First-principles data

When monoclinic InAsTe3 (Cm, #8) is calculated with r2SCAN+rVV10, the density is 6.38 g/cm³ and the cohesive energy is 2.82 eV/atom.
We ran r²SCAN on orthorhombic Mo16FeNi31 (Fmm2, #42) and found that its bulk modulus is 253 GPa.
When monoclinic Eu2Zn2As3 (C2/m, #12) is calculated with r2SCAN+rVV10, the formation energy is -1.0 eV/atom.
When orthorhombic Ac3Cu (Pnma, #62) is calculated with r²SCAN, the volume is 37 Å³/atom.
We ran r²SCAN on orthorhombic ZrCoZn (Imma, #74) and found that its density is 7.80 g/cm³, its energy above competing phases is 75 meV/atom, its cohesive energy is 4.20 eV/atom and its states at Fermi level is 0.66 per eV per atom.
We ran r2SCAN+rVV10 on rhombohedral KYTe2 (R-3m, #166) and found that its bulk modulus is 32 GPa.
We ran r²SCAN on orthorhombic Ni2CrS4 (Imma, #74) and found that its volume is 16 Å³/atom.
When the (010) surface plane of orthorhombic CaInBr3 (Cmcm, #63) is calculated with r2SCAN+rVV10, the ionization potential is 5.9 eV.
We ran r2SCAN+rVV10 on monoclinic TlAsO2 (Cc, #9) and found that its magnetic moment is 0.0 μB/atom.
We ran r²SCAN on cubic BaAuGa (P2_13, #198) and found that its density is 7.93 g/cm³, its energy above competing phases is -42 meV/atom, its cohesive energy is 3.50 eV/atom and its states at Fermi level is 0.23 per eV per atom.
When tetragonal HfTi2Ge (P4_2/n, #86) (no spin) is calculated with r2SCAN+rVV10, the formation energy is -0.5 eV/atom.
When the (301) surface plane of Th2S3-type Ti2O3 is calculated with r²SCAN (remark: perhaps lowered by a distortion), the surface energy is 1.6 J/m2.
We ran r²SCAN on monoclinic La6Sn3O2 (C2/m, #12) and found that its formation energy is -1.5 eV/atom.
When triclinic BaBiHf7O16 (P1, #1) is calculated with r2SCAN0, the volume is 13 Å³/atom.
When orthorhombic Sr3Hf2O7 (Ccce, #68) is calculated with HSE06, the computed band gap is 5.8 eV.
When cubic TlF (Pm-3m, #221) is calculated with r2SCAN+rVV10, the density is 10.08 g/cm³, the energy above competing phases is 90 meV/atom and the cohesive energy is 3.42 eV/atom. Experiment gives TlF (Pbcm) a density of 8.36 g/cm³ (293 K) and a cohesive energy of 582 kJ/mol (heats of formation).